InGaZnO₄ (amorphous), Zn atom (bonded to 4 O; 3.38 Å from the defect) at an O vacancy holding two H (charge 0; as two H on metals; the missing O was bonded to 3 In and 1 Zn; nearest metals In at 2.1 Å, In at 2.3 Å, Zn at 2.3 Å, In at 2.4 Å and Zn at 2.9 Å); r2SCAN (remark: such values missed their lab check; a learned potential made the glass; includes a lasting rearrangement of the glass); electric quadrupole interaction constant C_Q(⁶⁷Zn): 21.6 MHz; EFG tensor asymmetry: 0.20
amorphous In-Ga-Zn-O (In:Ga:Zn = 5:1:6), Zn atom (bonded to 4 O; 2.63 Å from the defect) at interstitial H (charge +1; as a hydroxyl; nearest metals Zn at 2.3 Å, In at 2.4 Å, In at 2.5 Å, Zn at 2.6 Å and In at 3.0 Å); LAK on r2SCAN geometries (remark: such values missed their lab check; a learned potential made the glass); electric quadrupole interaction constant C_Q(⁶⁷Zn): 27.6 MHz
amorphous In-Ga-Zn-O (In:Ga:Zn = 1:2:1), Zn atom (bonded to 5 O at 2.01 to 2.10 Å), melt-quench model no. 3, without defects; r2SCAN with semicore states (remark: such values missed their lab check; a learned potential made the glass); electric quadrupole interaction constant C_Q(⁶⁷Zn): 17.8 MHz
amorphous In-Ga-Zn-O (In:Ga:Zn = 1:3:6), Zn atom (bonded to 5 O at 1.96 to 2.35 Å), melt-quench model no. 2, without defects; LAK on r2SCAN geometries (remark: such values missed their lab check; a learned potential made the glass; the sign means little, as η is near 1); electric quadrupole interaction constant C_Q(⁶⁷Zn): -17.2 MHz
amorphous In-Ga-Zn-O (In:Ga:Zn = 1:1:4), Zn atom (bonded to 4 O; to 5 O without the defect; 3.02 Å from the defect) at an O vacancy holding one H (charge +1; as H on metal; the missing O was bonded to 4 Zn; nearest metals Zn at 2.0 Å, Zn at 2.0 Å, Zn at 2.0 Å, Zn at 3.0 Å and Zn at 3.4 Å); LAK on r2SCAN geometries (remark: such values missed their lab check; a learned potential made the glass); electric quadrupole interaction constant C_Q(⁶⁷Zn): -5.6 MHz
amorphous InZnO_x (In/Zn = 1/3), Zn atom (bonded to 5 O; 3.76 Å from the defect) at an O vacancy (charge +2; the missing O was bonded to 2 In and 2 Zn; nearest metals In at 1.6 Å, Zn at 2.8 Å, In at 2.8 Å, Zn at 3.2 Å and Zn at 3.2 Å); r2SCAN (remark: such values missed their lab check; a learned potential made the glass; includes a lasting rearrangement of the glass); electric quadrupole interaction constant C_Q(⁶⁷Zn): 17.4 MHz; EFG tensor asymmetry: 0.89
amorphous In-Ga-Zn-O (In:Ga:Zn = 1:1:2), Zn atom (bonded to 4 O; 3.84 Å from the defect) at interstitial H (charge +1; as a hydroxyl; nearest metals Ga at 2.5 Å, Zn at 2.6 Å, Zn at 2.6 Å, Ga at 2.7 Å and In at 2.7 Å); LAK on r2SCAN geometries (remark: such values missed their lab check; a learned potential made the glass); electric quadrupole interaction constant C_Q(⁶⁷Zn): -16.5 MHz
amorphous In-Ga-Zn-O (In:Ga:Zn = 2:1:2), Zn atom (bonded to 4 O at 1.94 to 2.01 Å), melt-quench model no. 3, without defects; r2SCAN (remark: such values missed their lab check; a learned potential made the glass; the sign means little, as η is near 1); electric quadrupole interaction constant C_Q(⁶⁷Zn): -9.2 MHz; EFG tensor asymmetry: 0.93
amorphous In-Ga-Zn oxide (In:Ga:Zn = 5:1:3), Zn atom (bonded to 4 O at 1.92 to 2.10 Å), defect-free, quenched sample 3; HSE06 on r2SCAN geometries (remark: such values missed their lab check; a learned potential made the glass); electric quadrupole interaction constant C_Q(⁶⁷Zn): -24.7 MHz